DFT results

According to B3LYP-D4/C-PCM, the first transition state in the aqueous oxidation of the Si-Si bond of SiH2-Si on an edge of a ten-atom cage cut from silicon and capped with H, as on a (100) face (a cluster model of silicon) by ClO⁻ (3 further explicit waters, etchant at 1 mol/L, multistep oxidation; at this point: Si-O forms) has a Si–Si distance to the leaving group of 2.417 angstrom, an abs(ν_imag) of 88 cm⁻¹, an interatomic distance r(Si-O) for the developing bond of 2.256 angstrom and a ∠(forming bond, bond to LG) of 176 °.
According to B3LYP-D4/C-PCM, transition state 2 in the aqueous-phase scission of the Si-Si bond of Si(SiH3)(OH)2-SiH3, a cluster model of Si, by the OH⁻ anion (1 further explicit water, etchant at 1 mol/L, associative path; at this point: Si-Si breaks) has a Si–Si distance to the leaving group of 2.955 angstrom and an abs(ν_imag) of 110 cm⁻¹.
According to B3LYP-D4/C-PCM, the second transition state in the aqueous cleavage of the Si-Si bond of SiH2F-SiH3 (a cluster model of silicon) by water (helped by NH3) (3 further explicit waters, etchant at 1 mol/L, associative path; at this point: Si-Si breaks) has a Si–Si distance to the leaving group of 3.136 angstrom and an abs(ν_imag) of 76 cm⁻¹.
According to B3LYP-D4/C-PCM, the third transition state (TS3) in the aqueous cleavage of the Si-Si bond of Si(SiH3)F2-SiH3, a cluster model of silicon, by HF2⁻ (1 further explicit water, etchant at 1 mol/L, associative path; at this point: Si-F forms and 2 H transfers) has a Si–Si distance to the leaving group of 4.008 angstrom, an abs(ν_imag) of 314 cm⁻¹, an interatomic distance r(Si-F) for the developing bond of 2.479 angstrom and a ∠(forming bond, bond to LG) of 80 °.